Calculated properties

[r2SCAN] Rb2CeB2O6 [R-3m]: formation energy = -2.77 eV per atom